## CrFe5Al4 (P4/mmm), +2.25% uniaxial strain along [001]
GGA-PBEsol results
remark: doubtful
net magnetic moment μ: 0.15 μ_B/atom

## CoF₆Pt (R3̄)
r²SCAN results
net magnetic moment μ: 0.38 μ_B/atom

## AsNpTe (P4/nmm), +3% uniaxial strain parallel to [001]
GGA-PBEsol results
net magnetic moment μ: 1.21 μ_B/atom

## V2Sn3S6Se4 (P3m1)
SCAN+rVV10 results
net magnetic moment μ: 0.14 μ_B/atom

## ErRu2GaC (Cmcm)
GGA-PBEsol results
net magnetic moment μ: 0.52 μ_B/atom

## Co (Fm-3m)
GGA-PBEsol results
net magnetic moment μ: 1.62 μ_B/atom
experiment: saturation moment per atom 1.7 μB (fcc, approximate value)

## D019 Fe₃Ga (P6₃/mmc), ↑↑↓ spin order
HSE06 results
net magnetic moment μ: 0.65 μ_B/atom

## FeRh2S4 (P-1)
HISS results
remark: doubtful: the cell isn't fully relaxed
net magnetic moment μ: 0.00 μ_B/atom

## AlCrO₆Y₂ (P4/mmm)
GGA-PBEsol results
remark: not the ground state
net magnetic moment μ: 0.30 μ_B/atom

## RbPuCO5 (P63/mmc)
LDA+U results
remark: doubtful: it relaxed to a cell whose proportions differ from the given one's by over 8%
net magnetic moment μ: 0.38 μ_B/atom

## AgCo₈NiPt₂ (P2/m), +1% uniaxial strain parallel to [010]
BEEF-vdW results
net magnetic moment μ: 1.25 μ_B/atom

## MnCo3Pt2Ni2 (P-4m2), at 16 GPa
r²SCAN results
net magnetic moment μ: 1.41 μ_B/atom